* In₅SbP₂S₃ (Pmm2): PBEsol mean atomic volume 28 A^3/atom
* GaAl₂PSb₂ (Cm): r2SCAN mean atomic volume 26 A^3/atom